| formula | space group | case | functional | remark | vacancy trapping energy of interstitial fluorine neglecting zero-point energy (positive when trapping is favorable) [eV] | zero-point-corrected vacancy binding energy E_bind of interstitial F (ZPE from r2SCAN, positive when binding is favorable) [eV] |
|---|---|---|---|---|---|---|
| pentatitanium trisilicide (Ti5Si3) | P63/mcm | one F atom captured by the Ti monovacancy, lowest in energy of the symmetry-distinct Ti sites, F–Ti coordination number 5 | RPBE on rescaled r2SCAN geometries | not checked against measurements; includes the vacancy's move to another kind of site; a site further from the vacancy may bind it more | -0.04 | -0.04 |